DFT results

When Y2PdAuAl4 in Pm is calculated with PET-MAD-S 1.6 (machine-learned potential), the V/N is 19.1 Å³/atom.